Computed values

zinc-blende SiGe, hydrogen–carbon defect pair (Hᵢ–C_Si), an ordered alloy, charge 0, C3v symmetry, local vibrational mode: the 2nd highest of 4, a bend or wag of H across its bond to C, 2-fold degenerate by DFT (r2SCAN) → fraction of the mode's kinetic energy localized on the defect's H atom 0.92, fraction of the mode's kinetic energy localized on the defect's C atom 0.07
MgO in Fm-3m, B on Mg's site next to F on O's site, charge -1, C1 but nearly Cs symmetry, local vibrational mode: the only one, mainly a stretch of O-B by DFT (r2SCAN) → fraction of the mode's kinetic energy localized on the defect's B atom 0.51, fractional contribution to the kinetic energy of the mode from one oxygen atom located 1.42 Å from the defect boron 0.47, angle of the mode eigenvector to a ⟨110⟩ axis at the defect's boron atom 17 degrees
diamond-cubic Ge in Fd-3m, S on Ge's site next to interstitial O, at the measured lattice, charge +1, Cs symmetry, local vibrational mode: the 2nd highest of 3 by DFT (r2SCAN) (remark: the cell may be too small) → fraction of the mode's kinetic energy localized on the defect's O atom 0.59, squared amplitude of the normalized mass-weighted eigenvector on a Ge atom 1.76 Å from the defect O 0.20, squared amplitude of the normalized mass-weighted eigenvector on a Ge atom 1.80 Å from the defect O 0.20, angle of the mode eigenvector to a ⟨111⟩ axis at the defect's oxygen atom 14 degrees
cubic BAs, vacancy–carbon defect pair (v_B–C_As), charge 0, C3v symmetry, local vibrational mode: the 2nd highest of 5, mostly of atoms other than the defect's C, 2-fold degenerate, in a phonon gap by DFT (r2SCAN) (remark: another spin is lower in r2SCAN; less sure, as it changed much with one k-point) → fraction of the mode's kinetic energy on a B atom 1.62 Å from the defect's C atom (largest fraction among 3 such atoms) 0.17, kinetic energy fraction of the mode localized on the 2nd largest contributor of the 3 B neighbors at 1.62 Å from the defect C 0.12, mode KE fraction on one B at 1.62 Å from defect C (3rd highest of 3 values) 0.09, fraction of the mode's kinetic energy on a nearby B atom (largest contribution among 5 such atoms) 0.08, fraction of the mode's kinetic energy on a nearby B atom (2nd largest contribution among 5 such atoms) 0.07, fractional contribution of a nearby boron atom to the kinetic energy of the mode (3rd highest of 5 such contributions) 0.06